First-principles data

Formula, Space group, System, Functional, Volume [Å³ per atom]
GaAlTa₈Ge₂, No. 89, (001)-plane biaxial strain: -1.2%, HSE06, 16.5